DFT results

## tetragonal intermetallic SrCa (P4/mmm)
r2SCAN results
density of states N(E) averaged over approximately EF ± 0.4 eV: 1.136 states/eV per atom
enthalpy of mixing ΔH_mix with respect to pure Fm3̄m calcium and Fm3̄m strontium: 15.97 meV atom⁻¹

## Mo₃Se₅S, two-dimensional structure
PBE results
remark: doubtful
IP: 5.51 eV

## AlInGa2O6 (R3), neutral O interstitial, 40-atom cell
r2SCAN results
maximum atomic displacement in the host lattice: 0.673 Å

## trigonal Al₃Ga₃As₅Sb (P3m1), Si atom occupying a Ga lattice site (next to 1 As and 3 Sb), 8.33% Si
r2SCAN results
cell parameter a: 4.074 Å
unit-cell parameter c: 19.90 Å
mean distance between the dopant and its 4 nearest neighbours: 2.517 Å
volume change per atom: 0.233 %

## orthorhombic GeSiO₄ (100) surface (Cmmm), 15.3 Å film
r2SCAN results
IP: 8.33 eV

## rhombohedral Bi2Se3 (R-3m), sheet, 1 layer
r2SCAN+D3(BJ) results
remark: doubtful: it includes the strain energy of another functional's geometry
ΔEf: -0.39 eV atom⁻¹

## HfZr3Sn4S16 (P2/m)
PET-MAD-S 1.6+D3(BJ) (machine-learned potential) results
ΔEf: -1.21 eV atom⁻¹

## monoclinic iron niobium selenide FeNbSe₄ (Cm), two-dimensional structure, 3 layers
LDA results
remark: doubtful: it includes the strain energy of another functional's geometry
energy of cleavage: 0.22 J/m2